{"formula": "perovskite compound RbNbO3", "case": "stress-free, space group Amm2, pseudocubic axes a ≤ b ≤ c, single domain at 0 K and fixed strain", "xc": "PBEsol", "remark": "the same calculation in r2SCAN+rVV10 missed its lab check; the perovskite cell is probably only metastable; a very soft mode makes the permittivity uncertain along one axis; the soft mode is very sensitive to the pseudopotentials; the cell is polar, so this may be a frozen ferroelectric's response; one mode may be slightly unstable", "static permittivity along a": 1300, "static permittivity along b": 17.6, "static permittivity along c": 17.6}
{"formula": "Ruddlesden-Popper form of Ba5Ti4O13", "case": "stress-free, space group Fmm2, the ideal Ruddlesden-Popper cell's axes a ≤ b, single domain at 0 K and fixed strain", "xc": "LDA", "remark": "the same calculation in r2SCAN+rVV10 missed its lab check; functionals disagree over twofold along one direction; the cell is polar, so this may be a frozen ferroelectric's response", "static permittivity along a": 105, "static permittivity along b": 105, "static permittivity along c": 47.9}
{"formula": "anatase polymorph of TiO2 with 1 Al and 1 P incorporated substitutionally at Ti sites for every 16 formula units", "case": "lowest arrangement found, stress-free, space group P1, the ideal anatase cell's axes a ≤ b, single domain at 0 K and fixed strain", "xc": "LDA", "remark": "the same calculation in r2SCAN+rVV10 missed its lab check; the cell is polar, so this may be a frozen ferroelectric's response", "static permittivity along a": 39.6}